Calculated properties

Compound & Space group & System & Method & Remark & Result \\
\hline
Zn4Cu3Au & P4/mmm & In substitutional on Zn, 1 of 16 replaced & r²SCAN & - & density of states within about 0.4 eV of the Fermi level 0.234 states/eV per atom \\
Cs4AsI & R-3m & Ge substitutional on As, 1 of 4 replaced & PBEsol & - & density of states within about 0.4 eV of the Fermi level 0.559 states/eV per atom \\
Ni3PdCa2As4 & P-4m2 & Au substitutional on Pd, 1 of 4 replaced & LDA & - & density of states within about 0.4 eV of the Fermi level 0.533 states/eV per atom \\
Al3Co5ZnSi6 & C2/m & dopant pair: middle & r²SCAN & - & density of states within about 0.4 eV of the Fermi level 0.225 states/eV per atom \\
GaTiMg2 & P4/mmm & - & r²SCAN+rVV10 & - & density of states within about 0.4 eV of the Fermi level 0.523 states/eV per atom \\
AlPd4Ca2Ge3 & P-4m2 & neutral native Pd interstitial, 30-atom simulation cell & r²SCAN-L & - & density of states within about 0.4 eV of the Fermi level 0.472 states/eV per atom \\
Re3P4 & P-1 & neutral P vacancy (next to 5 Re), 35-atom cell & HISS & - & density of states within about 0.4 eV of the Fermi level 0.281 states/eV per atom \\
Al4PtRu & R-3m & neutral Ru antisite on the Al site (4-fold site), 24-atom simulation cell & MS2 & - & density of states within about 0.4 eV of the Fermi level 0.520 states/eV per atom \\
Bi4Sc5Te & I4/m & neutral O interstitial defect, 30-atom simulation cell & N12 & - & density of states within about 0.4 eV of the Fermi level 0.317 states/eV per atom \\
beta-molybdenum digermanide & - & Sr substitutional on Mo, 1 of 9 replaced & BEEF-vdW & - & density of states within about 0.4 eV of the Fermi level 0.322 states/eV per atom \\
AlB2-type yttrium diboride & - & - & vdW-DF-C09 & - & density of states within about 0.4 eV of the Fermi level 0.334 states/eV per atom \\
PdMoTiHf & P4mm & neutral Hf antisite on the Pd site, 32-atom simulation cell & LDA & - & density of states within about 0.4 eV of the Fermi level 0.767 states/eV per atom \\
VTi & P4/nmm & Zr substitutional on Ti, 1 of 16 replaced & PBEsol & - & density of states within about 0.4 eV of the Fermi level 1.541 states/eV per atom \\
Cr3Ni5 & Cmmm & neutral Cr vacancy (next to 4 Cr and 8 Ni), 32-atom cell & r²SCAN+rVV10 & doubtful & density of states within about 0.4 eV of the Fermi level 1.072 states/eV per atom; spin polarisation near the Fermi level 36.97 %; net spin moment of the cell 22.53 μB; largest spin moment on one atom 2.837 μB \\
Pt4TiS3Se7 & P3m1 & neutral Se antisite on the Pt site (site 1 of 4), 45-atom simulation cell & HSE06+D3(BJ) & doubtful: the average over energy may be far from the value at the Fermi level itself, and can even change the other way & density of states within about 0.4 eV of the Fermi level 0.112 states/eV per atom \\
Nb10Ga3Sn3 & P1 & neutral Nb vacancy (site 5 of 6), 32-atom cell & HSE06 & - & density of states within about 0.4 eV of the Fermi level 0.453 states/eV per atom \\
cupric oxide (CuO) & P4_2/mmc & Ge substitutional on O, 5% Ge-doped & vdW-DF3-opt1 & - & density of states within about 0.4 eV of the Fermi level 0.506 states/eV per atom \\
La6Sn2Te3S & P-1 & Sr substituting for La (next to 2 S, 1 Sn and 3 Te), 1 in 18 & HSE06 & - & density of states within about 0.4 eV of the Fermi level 0.301 states/eV per atom \\
Al2PdPtLa & P4/nmm & neutral vacant Pt site, 30-atom simulation cell & HSE06 & - & density of states within about 0.4 eV of the Fermi level 0.555 states/eV per atom \\
A15 IrNb3 & - & Lu substitutional on Nb, 4.17% Lu-doped & r²SCAN-L & - & density of states within about 0.4 eV of the Fermi level 0.720 states/eV per atom \\
La2AsTe & R-3m & - & r²SCAN & - & density of states within about 0.4 eV of the Fermi level 0.415 states/eV per atom \\
Nb7C3N4 & P-6m2 & B substituting for C (site 2 of 2), 16.7% B & r²SCAN & - & density of states within about 0.4 eV of the Fermi level 0.450 states/eV per atom \\
MgSr3O & Pm-3m & F substitutional on O, 1 of 8 replaced & PBEsol & - & density of states within about 0.4 eV of the Fermi level 0.715 states/eV per atom \\
Mo3Ti2 & R-3m & vanadium substitutional on Mo (8-fold site), 1 of 21 replaced & r²SCAN & - & density of states within about 0.4 eV of the Fermi level 0.958 states/eV per atom; spin polarisation near the Fermi level -1.97 %; largest spin moment on one atom 1.657 μB \\
GaPdHf4 & P4/mcc & Cd substitutional on Pd, 1 of 4 replaced & HSE06 & - & density of states within about 0.4 eV of the Fermi level 0.800 states/eV per atom \\
MoW3Ge2Si6 & Pm & neutral vacant Si site (next to 1 Mo, 5 Si and 4 W), 24-atom simulation cell & PBEsol & - & density of states within about 0.4 eV of the Fermi level 0.373 states/eV per atom \\
Nb5Ba2O9 & P4/mmm & Hf substitutional on Nb (4-fold site), 10% Hf-doped & SCAN+rVV10 & - & density of states within about 0.4 eV of the Fermi level 0.211 states/eV per atom \\
AuVNb2 & P4/mmm & Ta substitutional on Nb, 12.5% Ta-doped & PBEsol & - & density of states within about 0.4 eV of the Fermi level 0.937 states/eV per atom \\
AuIr3Y2Si4 & C222 & neutral Si antisite on the Au site, 40-atom simulation cell & r²SCAN & - & density of states within about 0.4 eV of the Fermi level 0.473 states/eV per atom \\
GaZn2La3 & Cmmm & neutral vacant Ga site, 24-atom simulation cell & HSE06 & - & density of states within about 0.4 eV of the Fermi level 0.804 states/eV per atom \\
Mn3PdPt2Fe2 & C2/m & - & r²SCAN & doubtful: it relaxed to a cell whose proportions differ from the given one's by over 8% & density of states within about 0.4 eV of the Fermi level 0.528 states/eV per atom; spin polarisation near the Fermi level -51.94 %; largest spin moment on one atom 4.050 μB \\
Mo4W2Ta & I4mm & neutral W antisite on the Ta site, 35-atom simulation cell & r²SCAN & - & density of states within about 0.4 eV of the Fermi level 0.452 states/eV per atom \\